First-principles data

PBE0-D3(BJ)//ωB97X-D3(BJ) run on gas-phase reaction CH3CH2SH + SiF(OSiH3)3 → HF + Si(OSiH3)3(SCH2CH3), second reactant: a molecular model of a fluoride; surface modeled: silica (remark: not checked against measurements) finished: enthalpy of reaction at 298 K = 81.1 kJ/mol
r2SCAN-D4//ωB97X-D3(BJ) run on ligand-exchange pathway from Rh(CH2CHCH2)3 + BH3 to RhH(CH2CHCH2)2 + BH2CH2CHCH2 in the gas phase (remark: not checked against measurements) finished: enthalpy of reaction at 298 K = 0.7 kJ/mol
CCSD(T)//PBE0-D3(BJ) run on gas-phase reaction ZnMe(O2CH) → ZnHMe + CO2 (remark: not checked against measurements) finished: reaction enthalpy at 298 K = 82.1 kJ/mol
optB88-vdW//PBE0-D3(BJ) run on gas-phase reaction RhH(CO)4 → RhH(CO)3 + CO (remark: not checked against measurements) finished: reaction enthalpy at 298 K = 84.3 kJ/mol
PBE0-D3(BJ)//ωB97X-D3(BJ) run on reaction AlF3(g) + SiH4(g) → Al(SiH3)F2(g) + HF(g) (remark: not checked against measurements) finished: enthalpy of reaction at 298 K = 145.2 kJ/mol
PW6B95-D3(BJ)//ωB97X-D3(BJ) run on gas-phase protolysis Ti(N(CH3)2)4 + N2H4 → Ti(N(CH3)2)3(NH2NH) + HN(CH3)2 (remark: the same calculation in ωB97M-V missed its lab check on transition metals' reaction enthalpies) finished: enthalpy of reaction at 298 K = -12.2 kJ/mol
PW6B95-D3(BJ)//ωB97X-D3(BJ) run on gas-phase silylation Ir(MeCp)(cod) + SiH4 → Ir(SiH3)(cod) + MeCpH, MeCpH: 1-methylcyclopentadiene, cod: 1,5-cyclooctadiene (remark: not checked against measurements) finished: enthalpy of reaction at 298 K = 197.6 kJ/mol
r2SCAN-D4//ωB97X-D3(BJ) run on gas-phase silylation Nb((CH3)3CN)(N(CH3)2)3 + SiH4 → Nb((CH3)3CN)(N(CH3)2)2(SiH3) + HN(CH3)2 (remark: not checked against measurements) finished: enthalpy of reaction at 298 K = 72.9 kJ/mol
r2SCAN-D4//PBE0-D3(BJ) run on gas-phase reaction Hf(MeCp)(OtBu)3 → Hf(MeCp)(OH)(OtBu)2 + Me2C=CH2 (remark: not checked against measurements) finished: reaction enthalpy at 298 K = 75.6 kJ/mol
r2SCAN-D4//PBE0-D3(BJ) run on gas-phase reaction Ti(OiPr)4 → Ti(OH)(OiPr)3 + propene (remark: not checked against measurements) finished: reaction enthalpy at 298 K = 77.0 kJ/mol
ωB97M-V//PBE0-D3(BJ) run on gas-phase reaction BCl2(NEt2) → BHCl2 + EtN=CHMe (remark: not checked against measurements) finished: reaction enthalpy at 298 K = 213.1 kJ/mol, ΔG (298 K, 1 bar) = 156 kJ/mol, ΔG (500 K, 1 bar) = 116 kJ/mol, ΔG (700 K, 1 bar) = 76 kJ/mol
PBE0-D3(BJ) run on gas-phase reaction dmbd → CH3C(CH2)CCH2 + CH3, dmbd: 2,3-dimethylbutadiene finished: reaction enthalpy at 298 K = 370.2 kJ/mol, reaction entropy change, ΔSr, at 298 K and 1 bar = 194 J/(mol K)